Calculated properties

When AlB₃P₄ (Pmm2) is calculated with r²SCAN, the calculated minimum vertical band gap is 1.178 eV.

We ran AM05 on PdNiPt₂Ge₂Si₂ (Pm) (+6.75% shear strain between [100] and [001]) and found that its calculated E_gap is 0.00 eV.

We ran MACE-MPA-0 (machine-learned potential) on Ta₂Fe₄O₉ (P3̄c1) (+0.75% biaxial strain in the (0001) plane) and found that its strain energy is 0.976 meV/atom and its direction-averaged in-plane stress σip (positive for tension) is 1.734 GPa.

We ran Tersoff (force field) on open-framework silicon (Si24) (remark: without LO-TO splitting) and found that its maximum zone-center phonon frequency (no LO-TO splitting) is 558 1/cm. As measured, Si (Fd-3m) has a highest zone-centre phonon of 520 cm⁻¹ (Raman scattering).

We ran r²SCAN on a sheet of CdWMoO6 and found that its electron work function is 4.70 eV.

We ran PBE on TaSrTe₃ (P6₃/mmc) and found that its D(E) averaged from about 0.2 eV below to about 0.2 eV above EF is 0.431 states/eV per atom.

We ran PBEsol on ordered In₀.₂₅Ga₀.₂₅Al₀.₅Sb (Cm) and found that its effective mass of electrons is 0.03 m_0.

We ran PBEsol on Co2OS (R3m) and found that its total magnetic moment per atom is 0.00 μB/atom.

We ran PBEsol on alpha-cristobalite germanium dioxide (P4₁2₁2) and found that its Voigt–Reuss–Hill shear modulus is 23.43 GPa, its Young's modulus E in the Hill approximation is 49.23 GPa, its stiffness matrix element C12 is 1.92 GPa, its stiffness matrix element C13 is 9.03 GPa, its stiffness matrix element C33 is 40.60 GPa and its stiffness matrix element C44 is 43.15 GPa. Experimentally, GeO2 (amorphous, glass) has a Young's modulus of 43.3 GPa. Experimentally, GeO2 (rutile, P42/mnm) has a shear modulus of 150.9 GPa (293 K, Hill average of single-crystal elastic constants, ultrasonic pulse).

We ran r²SCAN on K2NiF4-type ZrBa₂S₄ and found that its calculated E_gap is 0.97 eV.

When CoMo (P4/mmm) is calculated with PBEsol (remark: without LO-TO splitting), the maximum zone-center phonon frequency (no LO-TO splitting) is 237 1/cm.

When ordered Ge₀.₉Si₀.₁ (I4̄m2) (-2.4% biaxial strain in the (001) plane) is calculated with r²SCAN, the cell length a is 3.903 Å, the c-axis length is 28.63 Å, the density is 5.192 g/cm³, the mean nearest-neighbour (NN) spacing is 2.416 Å, the shortest center-to-vertex distance in the Si coordination polyhedron is 2.391 Å and the longest Si bond length in the first coordination shell is 2.391 Å.

We ran PET-OMAD-S (machine-learned potential) on MoNb₅C₃B₃ (P3m1) and found that its volume is 11.3 A^3/atom.

When Fe₂CuSr₃O₆ (P4/mmm) is calculated with MACE-MPA-0 (machine-learned potential), the frequency of the lowest Γ-point optical mode (negative values denote imaginary frequencies) is 73.76 1/cm.

We ran PBE on NbTa₂C₃ (C2/m) (+2.4% uniaxial strain along [001]) and found that its cell length a is 16.37 Å, its b-axis length is 3.150 Å, its c-axis length is 5.616 Å, its density is 11.96 g/cm³, its mean nearest-neighbour (NN) spacing is 2.236 Å and its shortest center-to-vertex distance in the Ta coordination polyhedron is 2.229 Å.

We ran PET-OMat-S (machine-learned potential) on ordered NiSi₀.₂₅Ge₀.₇₅ (Pm) and found that its volume is 13.3 A^3/atom.

We ran MACE-MPA-0 (machine-learned potential) on ordered PbSn₂S₀.₅Se₂.₅ (Cm) (-1% uniaxial strain along [001]) and found that its volume is 28.0 A^3/atom.

When GaInNAs (R3m) (+2% biaxial strain in the (11-20) plane) is calculated with PBEsol (remark: doubtful), the strain energy is 4.566 meV/atom.

When A15 PtCr₃ (started as Pm-3n) is calculated with vdW-DF-C09, the D(E) averaged from about 0.2 eV below to about 0.2 eV above EF is 1.474 states/eV per atom.

When Ga₄Pd₄ZrSr (P4mm) is calculated with PET-OMat-S (machine-learned potential), the frequency of the lowest Γ-point optical mode (negative values denote imaginary frequencies) is 26.31 1/cm.

We ran LDA on NiAs-type titanium arsenide and found that its D(E) averaged from about 0.2 eV below to about 0.2 eV above EF is 0.791 states/eV per atom and its mean carrier speed at the Fermi energy is 3.024 10⁵ m/s.

When Ta₂SrBa₃O₉ (P3̄m1) (-1% biaxial strain in the (11-20) plane) is calculated with AM05, the harmonic mean of the directional hole effective masses is 1.642 m_0, the strain energy is 1.707 meV/atom and the direction-averaged in-plane stress σip (positive for tension) is -1.822 GPa.

When ordered Co₂Hf₀.₅Zr₀.₅Si₂ (P4/mmm) (+3.6% uniaxial strain along [110]) is calculated with PBEsol, the D(E) averaged from about 0.2 eV below to about 0.2 eV above EF is 0.640 states/eV per atom, the strain energy is 14.55 meV/atom and the longitudinal stress in uniaxial tension (+) or compression (−) is 9.143 GPa.

We ran PBE on ordered Mg₀.₂₅Zn₀.₇₅Se (Pmm2) and found that its transverse sound velocity vt of the polycrystalline aggregate is 2.276 km s⁻¹ and its ΘD (elastic) is 261.0 K.